First-principles data

Q: What does PBEsol give for As3Ga6P2Sb (P-4m2, tetragonal) (+3% biaxial strain parallel to (001)) (remark: without LO-TO splitting)?
A: The maximum zone-center phonon frequency (no LO-TO splitting) is 333 cm-1.

Q: What does r²SCAN give for GaIn4P2Sb3 (R3m, rhombohedral) (remark: without LO-TO splitting)?
A: The maximum zone-center phonon frequency (no LO-TO splitting) is 311 cm-1.

Task: estimate the PBEsol result for double perovskite strontium aluminum niobate (remark: without LO-TO splitting).
Answer: maximum zone-center phonon frequency (no LO-TO splitting) 839 cm-1

Q: What does PET-OMat-S (machine-learned potential) give for PtRhW (P4/nmm, tetragonal) (constrained to the WPtCu lattice) (remark: without LO-TO splitting)?
A: The maximum zone-center phonon frequency (no LO-TO splitting) is 259 cm-1.

Q: What does HSE06 give for Ag2Ba2Br2SeTe (P4mm, tetragonal) (remark: without LO-TO splitting)?
A: The maximum zone-center phonon frequency (no LO-TO splitting) is 150 cm-1.

Task: estimate the rVV10 result for Bi2S3Sb2Te3 (R-3m, rhombohedral) (remark: without LO-TO splitting).
Answer: maximum zone-center phonon frequency (no LO-TO splitting) 227 cm-1

Task: estimate the r²SCAN result for Hg3S2Te2Zn (Pmm2, orthorhombic) (remark: without LO-TO splitting).
Answer: maximum zone-center phonon frequency (no LO-TO splitting) 252 cm-1

Q: What does MACE-MPA-0 (machine-learned potential) give for SrCaAg2Zn2Si4 (C222) (remark: without LO-TO splitting)?
A: The maximum zone-center phonon frequency (no LO-TO splitting) is 410 cm-1.

Q: What does PET-OMat-S (machine-learned potential) give for CuNiTi4 (P4/mmm, tetragonal) (remark: without LO-TO splitting)?
A: The maximum zone-center phonon frequency (no LO-TO splitting) is 304 cm-1.

Task: estimate the SevenNet-l3i5 (machine-learned potential) result for Mo2Zn (P-3m1, trigonal) (remark: without LO-TO splitting).
Answer: maximum zone-center phonon frequency (no LO-TO splitting) 208 cm-1

Q: What does r²SCAN give for BrCs2F (R-3m, rhombohedral) (remark: without LO-TO splitting)?
A: The maximum zone-center phonon frequency (no LO-TO splitting) is 152 cm-1.

Q: What does PET-OMAD-S (machine-learned potential) give for In5Ga3Sb8 (R3m) (remark: without LO-TO splitting)?
A: The maximum zone-center phonon frequency (no LO-TO splitting) is 206 cm-1.